## chlorinated rutile TiO$_{2}$(110) surface with 2.6 terminal and 2.6 bridging Cl atoms per nm², etch step *TiCl + HF(g) → *TiCl-F + H (on 1 O) (HF splitting its H-F bond), simulation cell with a 1.15 nm² cross-section parallel to the surface
r²SCAN+rVV10 results
remark: not checked against measurements; a barrierless path may exist; a higher saddle may lie on the way; includes the strain of a crowded layer; sensitive to the slab's thickness; the saddle covers only a later part of the step; the saddle may be that of another motion
activation barrier (from the adsorbed state): 0.33 eV
transition-state energy (relative to the separated reactants): -0.67 eV

## amorphous In-Ga oxide (In:Ga = 2:1), O atom (bonded to 2 In and 1 Ga at 1.84 to 2.13 Å), defect-free, quenched sample 7
r2SCAN results
remark: such values missed their lab check; a learned potential made the glass
quadrupole coupling C_Q of ¹⁷O: 4.26 MHz
field-gradient asymmetry η: 0.46

## adsorbed Pd monomer at a type-B step (triangular microfacet) on Zn(0001)
transition-state theory on RPBE with r²SCAN+rVV10's prefactor results
remark: the same calculation in r2SCAN+rVV10 missed its lab check on barriers; a lower route may have been missed; a lower site may have been missed; the adatom is metastable, as it's lower once it enters or rearranges the surface; the prefactor is assumed, and may be tenfold off
rate per path of hopping on the terrace (25 °C): 3e+07 s⁻¹
rate per path of hopping on the terrace (100 °C): 2.7e+08 s⁻¹
rate per path of hopping on the terrace (250 °C): 3.3e+09 s⁻¹
rate per path of hopping on the terrace (400 °C): 1.3e+10 s⁻¹

## tetragonal rutile stannic oxide, Re atom occupying a Sn lattice site, μ_tot(q = +2) = 1 μB, μ_tot(q = +1) = 2 μB
HSE06 + one-dimensional multiphonon theory results
remark: other routes probably dominate; such values missed their lab check badly, and real capture can be far faster
direct multiphonon capture cross-section at 300 K (electron capture at charge +2): 1.8e-19 cm²
direct multiphonon capture cross-section at 150 K (electron capture at charge +2): 3.5e-19 cm²
direct multiphonon capture cross-section at 450 K (electron capture at charge +2): 1.3e-19 cm²
direct multiphonon capture coefficient at 300 K (electron capture at charge +2): 4.5e-12 cm³/s
activation energy of the capture cross-section near 300 K (electron capture at charge +2): -0.02 eV

## N diffusion along the coincidence interface of Ir(111) with N-terminated WC-type TaN(0001), periodic interface cell with 16:13 surface cells, 13.9° between the lattices, TaN strain 2.7% × 2.7%
PBEsol results
remark: the same calculation in r2SCAN missed its lab check; an idealized interface
energy of the substitutional N above the most stable state of N there: 0.54 eV

## saddle point for the gas-phase MoCl$_{4}$ + Al(C$_{2}$H$_{5}$)$_{3}$ → Mo(C$_{2}$H$_{5}$)Cl$_{3}$ + Al(C$_{2}$H$_{5}$)$_{2}$Cl ligand-exchange reaction, elementary step 2/2, S = 1 spin surface
ωB97X-V results
magnitude of the imaginary frequency: 47 cm-1
Mo-Al distance (additional bond between the two reactants): 2.87 Å
Mo-Al Mayer bond order (additional bond between the two reactants): 0.14
total Hirshfeld charge on the first reactant's atoms: -0.12 e
net spin population on the first reactant's atoms: 1.96

## AsH$_{3}$ on clean Ni(111), intact molecule, surface coverage 1.20 nm^-2
rev-vdW-DF2 results
remark: the same calculation in r2SCAN+rVV10 missed its lab check; at best metastable, as a reacted form is lower in r2SCAN+rVV10
adsorption energy (negative if bound): -1.02 eV

## Ag in Fm-3m, dissolved Bi
PBEsol on r²SCAN geometries results
remark: the same calculation in r2SCAN missed its lab check on differences between solutes
equilibrium activation energy of diffusion by vacancies, from its most stable site: 1.54 eV

## second transition state of water attack on the SiGe model cluster Si(GeH$_{3}$)(OH)$_{2}$-GeH$_{3}$ in aqueous solution (Si–Ge cleavage pathway), 3 further explicit waters, in pure water, associative path; at this point: Si-Ge breaks and H transfer
ωB97M-V/SMD//B3LYP-D4 results
Si-Ge Wiberg bond order (bond to the leaving group): 0.16
intrinsic atomic orbital charge on the central Si: 1.49 e
intrinsic atomic orbital charge on the leaving Ge: -0.38 e

## rock salt Al0.75Sc0.25N with Mg on 4.17% of the cation sites and Si on 4.17% of the cation sites, stress-free, one quasi-random Al32Sc12Si2Mg2N48 cell
r²SCAN+rVV10 results
remark: this method missed its lab check
energy relative to the wurtzite phase: 172.0 meV per formula unit

## perovskite-phase SrTiO$_{3}$ with Bi occupying 2 of the Sr sites and Sc occupying 2 of the Ti sites in 8 formula units, single SQS, fully relaxed, space group Cc, pseudocubic a ≤ b ≤ c
LDA results
remark: not checked against measurements; omits the quantum motion that keeps real SrTiO3 non-polar; includes local shifts around the defects
mean polar displacement of Ti along a: 0.068 Å
mean polar displacement of Ti along b: 0.087 Å
mean polar displacement of Ti along c: 0.087 Å

## gaseous B2(OH)4, name: tetrahydroxydiboron
binary-encounter-Bethe (BEB) theory on Hartree-Fock orbitals with an ωB97M-V threshold results
remark: this method missed its lab check
peak total electron-impact ionization cross section: 9.78 Å²

## aqueous acid–base equilibrium [Pd(C$_{2}$O$_{4}$)(H$_{2}$O)$_{2}$] ⇌ H⁺ + [Pd(C$_{2}$O$_{4}$)(OH)(H$_{2}$O)]⁻, ligand, in any protonation state: oxalate
r²SCAN-D4/SMD//B3LYP-D4 with 12 explicit outer waters results
remark: the same calculation in ωB97M-V/SMD missed its lab check; the method's mean absolute error on like measurements is 2.6 log units
pKa at 25 °C: 6.8

## alpha-Al$_{2}$O$_{3}$ in R$\bar{3}$c, no. 167, Ga$_\text{Al}$–Zr$_\text{Al}$ complex, charge 0, spin 1/2, about C1 symmetry, nucleus: Zr with 6 O at 2.00 to 2.19 Å, part of the defect and with the most spin
PBEsol on HSE06 geometries results
remark: not checked against measurements; this charge is never the stable one
quadrupole coupling eQVzz/h of ⁹¹Zr: -47.5 MHz

## α-cristobalite SiO$_{2}$(101) at a hydroxyl coverage of 4.9 nm⁻² (one OH per silanol Si), reaction O-Sn(NMe2)3* + H2S → O-Sn(NMe2)2(SH)* + HNMe2 (co-reactant's ligand exchange; following O-H* + Sn(NMe2)4 → O-Sn(NMe2)3* + HNMe2; the grafted Sn is bonded to one O of the surface), calculated in a cell of 1.63 square nanometers
RPBE//r²SCAN+rVV10 results
remark: not checked against measurements
adsorption energy before reaction (negative if bound): -0.09 eV
reaction energy (from the separated reactants to the separated products): -0.94 eV
reaction energy (from the separated reactants to the adsorbed products, before desorption): 0.01 eV
desorption energy of the gaseous product: -0.95 eV

## CMo in P$\bar{6}$m2, no. 187, Mg$_\text{i}$
r2SCAN results
Bader charge of Mg: 1.53 e
magnetic moment of Mg: 0 μB
relaxation volume: 14.8 Å³
shortest Mg-C distance: 1.88 Å
shortest Mg-Mo distance: 2.32 Å